Simulation summary

Na2Ti6O13 (sodium hexatitanate) (C2/m) was studied in G₀W₀@r2SCAN, where its computed lowest direct QP bandgap (G0W0, before subtracting the exciton binding energy) equals 4.96 eV.
MgB4 (Pnma) was studied in G₀W₀@r2SCAN, where its computed lowest direct QP bandgap (G0W0, before subtracting the exciton binding energy) equals 1.20 eV.
Within G₀W₀@r2SCAN, RbScF4 (rubidium scandium fluoride) (Pmmn) (gap: G0W0) is found to have a computed lowest direct QP bandgap (G0W0, before subtracting the exciton binding energy) of 11.43 eV.
Within G₀W₀@r2SCAN, α-strontium germanate is found to have a computed lowest direct QP bandgap (G0W0, before subtracting the exciton binding energy) of 6.49 eV.
wolframite-type ScNbO4 (P2/c) was studied in G₀W₀@r2SCAN, where its computed lowest direct QP bandgap (G0W0, before subtracting the exciton binding energy) equals 5.54 eV.
A-type praseodymium sesquioxide was studied in G₀W₀@r2SCAN (remark: 4f levels left out), where its computed lowest direct QP bandgap (G0W0, before subtracting the exciton binding energy) equals 6.07 eV.
Within G₀W₀@r2SCAN, Hf3SiO8 (I-42m) (gap: G0W0) is found to have a computed lowest direct QP bandgap (G0W0, before subtracting the exciton binding energy) of 7.19 eV.